DFT results

Q: What does PBEsol give for the band of the antisymmetric B-H stretch of BH2 bonded to two Ge (one mode per cell) at the reacting site after the step BH3(g) + H* → BH2* + H2(g) (at a surface Ge atom next to Ge) on hydrogen-terminated Si(001) 2×1 surface (2.4 nm² cell) (remark: the product may have lower forms)?
A: The average interatomic distance in the bonds that stretch is 1.211 Å.

Q: What does PBEsol ΔSCF on r2SCAN+rVV10 geometries give for a Cl atom (in Cl3Ti; bonded to Ti, and to Hf of the surface) of reacted TiCl4 (split into Cl3Ti (on Hf and O) and Cl (on Hf)) on clean m-HfO2(001) (coverage 0.95 per nm²) (remark: its lab check passed, but had no case like this; the surface is metastable, as it has a lower form; other products may be lower)?
A: The Cl 2p3/2 core-electron binding energy (CEBE) from the adsorbate-free substrate's vacuum level on a scale anchored to one measured line is 204.58 eV.

Task: estimate the r²SCAN result for the Mo-O pair (Mo on Al's site and interstitial O) in Al (Fm-3m) (108-site supercell, 3.44 Å apart, sharing 2 host neighbours, O beside 4 Al).
Answer: V_rel(pair) − ΣV_rel(isolated defects) 0.8 Å^3, maximum host-atom displacement 0.18 Å, QTAIM atomic charge q(Mo) -2.15 e, nearest Mo–Al separation 2.74 Å, offset Δr(Mo) from the lattice site 0.06 Å and QTAIM atomic charge q(O) -1.86 e

Q: What does r2SCAN with semicore states give for an O atom (bonded to 3 In and 1 Ga at 1.87 to 2.38 Å) in low-density amorphous InGaZnO4 (4.75 g/cm³) (defect-free, quenched sample 4) (remark: such values missed their lab check; a learned potential made the glass)?
A: The ¹⁷O QCC (C_Q) is -2.66 MHz.